formula  symmetry  functional  bulk modulus [GPa]
Lu2Si2O7  No. 227  PBEsol  244